As measured, K2Au2SnS4 (P-1) has a band gap of 2.78 eV.
Q: What does r²SCAN give for K2Au2SnS4 [C222]?
A: The computed bandgap is 1.35 eV.

Q: What does GGA-PBE give for CeTi2N4 [Cmcm]?
A: The computed bandgap is 0.00 eV.

Task: estimate the HSE result for GaAgCs2F6 [R-3m, rhombohedral].
Answer: computed bandgap 4.96 eV

Task: estimate the HSE result for Na2HfO3 [C2/m].
Answer: computed bandgap 6.26 eV

Task: estimate the HSE result for Ir2ZnTe2Se2 [I41md, tetragonal].
Answer: computed bandgap 1.40 eV

Q: What does r²SCAN give for Gd2Si2Te [R-3m]?
A: The computed bandgap is 0.00 eV.

Task: estimate the r²SCAN result for Li3SbS4 [P-43m].
Answer: computed bandgap 3.07 eV

Q: What does r²SCAN give for Sn13Nb [P2/m, monoclinic]?
A: The computed bandgap is 0.00 eV.

Task: estimate the HSE result for MgZrN2 [I41/amd].
Answer: computed bandgap 1.59 eV

Q: What does r²SCAN give for V2CrO5 [Cc, monoclinic]?
A: The computed bandgap is 0.00 eV.

Task: estimate the HSE result for ScFeMnO4 [Imma, orthorhombic].
Answer: computed bandgap 2.21 eV

Task: estimate the HSE result for AlMg2SbO6 [R3, rhombohedral].
Answer: computed bandgap 5.49 eV

Task: estimate the DD-RSH-CAM with spin-orbit coupling result for Ag2CaGeS4 [Pmn21, orthorhombic].
Answer: computed bandgap 3.22 eV

Q: What does HSE give for Cs3Cu3As2 [R-3m]?
A: The computed bandgap is 2.05 eV.

Q: What does r²SCAN+rVV10 give for MnZn3Te4 [P-43m, cubic]?
A: The computed bandgap is 1.70 eV.

Task: estimate the HSE result for BaCaC2O6 [R32, rhombohedral].
Answer: computed bandgap 6.44 eV

Task: estimate the DD-r²SCANH with spin-orbit coupling result for AcNaO2 [C2/c, monoclinic].
Answer: computed bandgap 5.04 eV

Task: estimate the DD-r²SCANH with spin-orbit coupling result for TiGe2O6 [Pnnm, orthorhombic].
Answer: computed bandgap 3.70 eV

Task: estimate the r²SCAN+rVV10 result for MoVKO6 [P-1, triclinic].
Answer: computed bandgap 3.08 eV

Task: estimate the HSE result for IrHS2 [Pnnm, orthorhombic].
Answer: computed bandgap 1.35 eV

Q: What does r²SCAN give for Zn2Ni [Pnma, orthorhombic]?
A: The computed bandgap is 0.00 eV.

Q: What does HSE give for CuFeO5As [C2/c, monoclinic]?
A: The computed bandgap is 3.24 eV.

Task: estimate the GGA-PBE result for Pb4LiCs3 [P-4m2, tetragonal].
Answer: computed bandgap 0.00 eV

Task: estimate the HSE result for AgNCl [Fddd].
Answer: computed bandgap 3.57 eV

Task: estimate the DD-r²SCANH with spin-orbit coupling result for SrOHF [Cm, monoclinic].
Answer: computed bandgap 9.49 eV

Q: What does r²SCANh give for Nb2KRbO6 [R3m, rhombohedral]?
A: The computed bandgap is 3.74 eV.

Q: What does HSE give for PdNa2O2 [Immm, orthorhombic]?
A: The computed bandgap is 3.11 eV.

Q: What does HSE give for CsPbZrF7 [Cmcm]?
A: The computed bandgap is 6.60 eV.

When V2O5 (Pmmn) is measured, the band gap is 2.2 eV.
Task: estimate the DD-r²SCANH result for β-V2O5.
Answer: computed bandgap 3.14 eV

Task: estimate the HSEsol result for CsGeCl3 [P21/m].
Answer: computed bandgap 4.69 eV

Task: estimate the r²SCAN result for LuTl3 [I4/mmm].
Answer: computed bandgap 0.00 eV

Q: What does HSE give for GaAlB2O6 [C2, monoclinic]?
A: The computed bandgap is 7.02 eV.